Calculated properties

We ran PBE on N substituting for O (3-fold site) in SrSnO3 (Imma) (1 in 24) and found that its substitution energy is 5.1 eV.

We ran MACE-MPA-0+D3(BJ) (machine-learned potential) on the point defect Hg_Ga (site 2 of 4) in Ga4SeS3 (P1, No. 1) (1 out of 16) and found that its substitution energy is 1.4 eV.

When the point defect Bi_Sb (site 3 of 4) in Ge2Sb4SeTe7 (P1, No. 1) (1 out of 8) is calculated with LDA (remark: doubtful: it includes the strain energy of another functional's geometry), the substitution energy is -0.2 eV.

When the point defect Sn_Si (site 2 of 2) in GeSi3O8 (C2, No. 5) (1 out of 6) is calculated with PBEsol (remark: doubtful), the substitution energy is 4.4 eV.

We ran optB88-vdW on the point defect Bi_Sn in SnPb3Te4 (tin lead telluride) (R3m, No. 160) (1 out of 4) (remark: doubtful: it includes the strain energy of another functional's geometry) and found that its substitution energy is 0.6 eV.

When the point defect Lu_La in LaAl2Ge2 (lanthanum aluminum germanide) (P-3m1, No. 164) (1 out of 6) is calculated with rev-vdW-DF2, the substitution energy is 0.9 eV.

When the point defect O_N (site 1 of 2) in Hf4CN3 (R-3m, No. 166) (1 out of 12) is calculated with SevenNet-0 (machine-learned potential), the substitution energy is -1.2 eV.

When Ir substituting for Pt in orthorhombic PtSi (Pnma) (1 in 16) is calculated with PBE, the substitution energy is -0.3 eV.

We ran LDA on the point defect Al_Fe in ScBi2FeO6 (scandium bismuth iron oxide) (R3, No. 146) (1 out of 4) (remark: not the ground state; doubtful: it includes the strain energy of another functional's geometry) and found that its substitution energy is -4.7 eV.

When the point defect In_Ti (site 2 of 2) in La2Ti2O7 (lanthanum dititanate) (Cmc21, No. 36) (1 out of 8) is calculated with PBEsol, the substitution energy is 7.2 eV.

When Y substituting for Zr in AuBe5-type ZrNi5 (F-43m) (1 in 4) is calculated with SevenNet-l3i5 (machine-learned potential), the substitution energy is 0.4 eV.

When Se substituting for S in ScS (R-3m) (under +3% of biaxial strain in the (111) plane, 1 in 16) is calculated with PET-MAD-S 1.6 (machine-learned potential), the substitution energy is 0.6 eV.